DFT-PBE predicts that the (100) surface of Ag2BrI (C2/m) (6.4 Å film) (remark: doubtful: the cells may differ in a second way, such as a distortion that only some of them made, so their differences needn't come from the stated change) has a mean nearest-neighbour distance of 2.717 angstrom, a distance between the top and bottom atomic planes of the slab of 6.086 angstrom and a separation of the closest pair of atoms of 2.670 angstrom. DFT-PBEsol gives a hcp Cd(0001) slab (#194) (t_film = 15.9 Å) a mean nearest-neighbour distance of 2.992 angstrom, a distance between the top and bottom atomic planes of the slab of 13.27 angstrom and a separation of the closest pair of atoms of 2.992 angstrom. DFT-PBE gives a NiCu₃(1 1 0) slab (#47) (t_film = 8.3 Å) a mean nearest-neighbour distance of 2.499 angstrom, a distance between the top and bottom atomic planes of the slab of 6.264 angstrom and a separation of the closest pair of atoms of 2.460 angstrom. DFT-PBE gives a Ti₃WCN(0 1 0) slab (#44) (t_film = 6.4 Å) a mean nearest-neighbour distance of 2.046 angstrom, a distance between the top and bottom atomic planes of the slab of 4.447 angstrom and a separation of the closest pair of atoms of 2.005 angstrom. DFT-PBEsol predicts that an ordered AlP₀.₈As₀.₂(1 0 0) slab (#82) (t_film = 8.7 Å) has a mean nearest-neighbour distance of 2.355 angstrom, a distance between the top and bottom atomic planes of the slab of 7.969 angstrom and a separation of the closest pair of atoms of 2.304 angstrom. DFT-PBEsol predicts that an orthorhombic NiGe(0 1 0) slab (#62) (t_film = 3.5 Å) has a mean nearest-neighbour distance of 2.356 angstrom, a distance between the top and bottom atomic planes of the slab of 2.650 angstrom and a separation of the closest pair of atoms of 2.356 angstrom. DFT (LDA) gives a B1 BaS(1 1 0) slab (t_film = 8.9 Å) a mean nearest-neighbour distance of 2.995 angstrom, a distance between the top and bottom atomic planes of the slab of 6.468 angstrom and a separation of the closest pair of atoms of 2.990 angstrom. DFT (r2SCAN) gives the (110) surface of zinc-blende AlP (F-43m) (3.9 Å film) a mean nearest-neighbour distance of 2.278 angstrom, a distance between the top and bottom atomic planes of the slab of 2.254 angstrom and a separation of the closest pair of atoms of 2.278 angstrom.